Crystal; Space group; Case; Functional; Remark; Result
reaction Ni(EtCp)2* → Ni(EtCp)* + (EtCp)* on Ni/Si-terminated NiSi(111) precovered with 5.2 Cl per nm²; -; supercell area of 1.54 nm²; harmonic transition-state theory on rev-vdW-DF2; "this method missed its lab check on clean surfaces' barriers; the layer rearranges into a higher form than its reference, and a lower one may exist; the search may have missed a lower arrangement of the layer; a lower path may have been missed; DFT didn't follow the whole path; the saddle is mainly another motion than the bond's breaking; may be too fast, as any rise to the separated fragments isn't counted"; "log10 of the forward rate constant in s⁻¹ (200 °C) 0.1; log10 of the forward rate constant in s⁻¹ (300 °C) 2.2; log10 of the forward rate constant in s⁻¹ (400 °C) 3.7"
amorphous In-Zn oxide (In:Zn = 1:1); -; "In atom (bonded to 5 O; 2.68 Å from the defect) at interstitial H (charge -1; as H on metal; nearest metals Zn at 1.6 Å, In at 2.0 Å, In at 2.7 Å, Zn at 2.7 Å and Zn at 2.8 Å)"; r2SCAN; "not checked against measurements; a learned potential made the glass; usually not the lowest form at this charge; includes a lasting rearrangement of the glass; without the cell's charged background, about 0.2 eV higher per unit of positive charge; with the core hole its sign may differ"; "initial-state In 1s binding-energy shift (relative to its element's mean in the defect-free film) 0.03 eV; initial-state In 1s binding-energy shift (relative to the same atom without the defect) 0.05 eV"
α-quartz SiO2(0001) with 9.7 geminal SiOH/nm²; -; "band of the bend of OH bonded to Si (mixed with the rock of CH3 bonded to Si; the lower in wavenumber of 2 such; one mode per cell) at the reacting site after the step O-H* + SiMe3(NMe2) → O-SiMe3* + HNMe2, 1.4 nm² surface cell"; PBEsol; "not checked against measurements; the product may have lower forms; rough, from few k-points"; infrared intensity (per cell, summed over both in-plane directions) 220 km/mol
gaseous MoO(NMe2)2; -; name: bis(dimethylamido)oxomolybdenum; G0W0@ωB97X-D3(BJ)//ωB97X-D3(BJ); not checked against measurements; "binding energy of occupied level 7 (counted from the highest, with levels of like energy grouped) 12.4 eV; binding energy of occupied level 8 (counted from the highest, with levels of like energy grouped) 13.2 eV; binding energy of occupied level 9 (counted from the highest, with levels of like energy grouped) 13.2 eV; binding energy of occupied level 10 (counted from the highest, with levels of like energy grouped) 13.7 eV; binding energy of occupied level 11 (counted from the highest, with levels of like energy grouped) 14.2 eV; binding energy of occupied level 12 (counted from the highest, with levels of like energy grouped) 15.6 eV"
bare (111)-oriented Ir; -; "band of the skeletal bend at N bonded to two C, Ir and Ti (mixed with the symmetric Ti-N stretch of N bonded to two C, Ir and Ti; rock of CH3 bonded to N; the higher in wavenumber of 2 such; one mode per cell) at the reacting site after the step Ti(NMe2)4 → Ti(NMe2)3* + NMe2*, 1.0 nm² surface cell"; PBEsol; "not checked against measurements; the product may have lower forms"; infrared intensity (per cell, field normal to the surface) 4.1 km/mol
Ti(0001) (clean surface); -; ordered monolayer of the carboxylic acid C5H10O2 (R-COOH → RCOO* + ½ H2, R = butyl), 5.39 molecules/nm², 2 per cell; BEEF-vdW on rev-vdW-DF2 geometries; "this kind of calculation missed its lab check; r2SCAN+rVV10's magnetism here may be an artefact; such changes were mostly too negative; a carboxylate has bent over, and binds through its carbon too; without spin, though the layer may be magnetic"; change in work function on coating -1.26 eV
GaF3 (bulk); R-3c; etch reaction GaF3(s) + 3 HBr(g) → GaBr3(g) + 3 HF(g); rev-vdW-DF2//r2SCAN+rVV10; only r2SCAN+rVV10 has a lab check's verdict; overall reaction energy per atom removed 0.69 eV
one H2 molecule on free-standing monolayer h-BN with a 13-atom hole (the three rings about one B) whose 9 rim atoms each carry one H; -; -; rev-vdW-DF2 on r2SCAN+rVV10 geometries; r2SCAN+rVV10 missed its lab check on the few such cases measured; adsorption energy (in its physisorption well, negative if bound) -0.079 eV
Hf0.5Zr0.5O2 (polar orthorhombic, No. 29) doped with Y and P on 6.25% and 6.25% of the cation sites respectively; -; 0 GPa, Hf14Zr14Y2P2O64 quasirandom supercell, single configuration; HSE06; not checked against measurements; "Hill bulk modulus 157 GPa; Hill shear modulus 80 GPa"
amorphous Al2O3 with 7.2 OH groups/nm²; -; "C atom (in a molecule with no bond to the surface; bonded to 3 H and C; one of 4 alike) of intact adsorbed SiH3(NiPr2), at a coverage of 0.90/nm²"; PBEsol ΔSCF on r2SCAN+rVV10 geometries; "its lab check passed, but had no case like this; one small patch, and a learned potential made the glass; the surface is metastable, as it has a lower form"; core-level C 1s binding energy (from the vacuum level of the adsorbate-free surface, calibrated to one measured line) 290.05 eV
Si3N4/GaN stack with interfaces on the polar GaN faces; -; "N vacancy (charge -1; 6.0 Å into the GaN from the interface at the N face (000-1) of GaN; nearest its centre are Ga at 1.8 Å, Ga at 1.8 Å and Ga at 1.8 Å) in a stack"; PBEsol on HSE06 geometries; "atoms' shifts narrowly missed their lab check; one small model of the interface"; "initial-state Ga 2p binding-energy shift caused by the defect (one atom 3.2 Å from the defect's centre) -0.39 eV; initial-state N 1s binding-energy shift caused by the defect (one atom 3.2 Å from the defect's centre) -0.46 eV; initial-state N 1s binding-energy shift caused by the defect (mean over 5 atoms 3.3 Å from the defect's centre) -0.50 eV; initial-state N 1s binding-energy shift caused by the defect (one atom 3.4 Å from the defect's centre) -0.69 eV"
solid W(C5H8N2)(CO)5 (C5H8N2 has SMILES Cn1[c-][n+](C)cc1); -; molecular crystal, space group Cc, 4 formula units per primitive cell, hypothetical packing copied from the Cr analogue; rev-vdW-DF2; this method missed its lab check on differences between like compounds; change in zero-point energy on sublimation -4.8 kJ/mol
amorphous In-Ga oxide (In:Ga = 1:5); -; "Ga atom (bonded to 4 O; to 5 O without the defect; 2.16 Å from the defect) at an O vacancy (charge 0; the missing O was bonded to 3 Ga; nearest metals Ga at 1.9 Å, Ga at 2.2 Å, Ga at 2.4 Å, Ga at 2.6 Å and Ga at 3.9 Å)"; LAK on r2SCAN geometries; "such values missed their lab check; a learned potential made the glass"; quadrupole coupling C_Q of ⁷¹Ga -14.5 MHz
monoclinic P21/c HfO2 with 3.12% Ca substitution on the cation sublattice and, on the O sublattice, 1.56% charge-compensating plus 3.12% uncompensated vacancies; -; 0 GPa, Hf31CaO61 quasirandom supercell, single configuration; LDA; "not checked against measurements; a structure wasn't relaxed in its final electronic state; sensitive to the k-mesh or electronic state"; energy relative to the polar Pca21 phase -35.8 meV per formula unit
sphalerite (ZnS); -; titanium substituting for zinc, charge +2, atom: Zn with 4 S at 2.30 to 2.46 Å, 3.9 Å from the defect; PBEsol ΔSCF on r2SCAN geometries; such values missed their lab check, which had only other elements; core-level Zn 2p binding-energy shift (relative to the perfect crystal) 0.80 eV
monoclinic HfO2(-111) hydroxylated to 2.3 bridged and 2.3 terminal OH groups/nm²; -; "surface O atom (bonded to Hf, and to C of the adsorbate; 0.6 Å above the adsorbate-free surface's top heavy atom) beside intact adsorbed Cr(CO)6, at a coverage of 0.76/nm²"; HSE06 ΔSCF on r2SCAN+rVV10 geometries; "its lab check passed, but had no case like this; a bond of the surface opens; less sure, as electrons probably drifted into a level that the hole pulls down"; "core-level O 1s binding energy (from the vacuum level of the adsorbate-free surface, calibrated to one measured line) 536.55 eV; core-level O 1s binding-energy shift (relative to the substrate's own line) 1.35 eV"